Calculations on In2B3N3Se3 (space group P2) with DD-r²SCANH with spin-orbit coupling yield a calculated electronic band gap of 3.38 eV.